1. Y2Pd12As7 in P-3: r²SCAN states at the Fermi level 0.49 per eV per atom
2. BaSrAg2Bi2 in P-3m1: r2SCAN+rVV10 states at the Fermi level 0.006 per eV per atom
3. LaNi4Al in Cmmm: r²SCAN states at the Fermi level 0.37 per eV per atom
4. YbCu2Ge2 in I4/mmm: r²SCAN states at the Fermi level 0.48 per eV per atom
5. orthorhombic AuRhSnS3 in Cmcm: r²SCAN states at the Fermi level 0.29 per eV per atom
6. pentlandite-type Co8PdS8: r²SCAN states at the Fermi level 0.41 per eV per atom
7. LaScZn10 in Pmmm: r²SCAN states at the Fermi level 0.33 per eV per atom
8. MgIn8Ga6 in R-3: r²SCAN states at the Fermi level 0.41 per eV per atom
9. Y2Pt4Ga3Ge in P-4m2: r²SCAN states at the Fermi level 0.29 per eV per atom
10. ZrIrCu in Cmcm: r²SCAN states at the Fermi level 0.59 per eV per atom
11. monoclinic TiTa2S4 in C2/m: r²SCAN states at the Fermi level 0.42 per eV per atom
12. orthorhombic Au2GeBi in Pmmn: r²SCAN states at the Fermi level 0.36 per eV per atom
13. τ-boride Zr2Co21B6: r²SCAN states at the Fermi level 0.97 per eV per atom
14. orthorhombic HfNb2As in Cmcm: r²SCAN states at the Fermi level 0.43 per eV per atom
15. cubic LaYZnAl in F-43m: r²SCAN states at the Fermi level 0.68 per eV per atom
16. AgZnAl in P3m1: r²SCAN states at the Fermi level 0.22 per eV per atom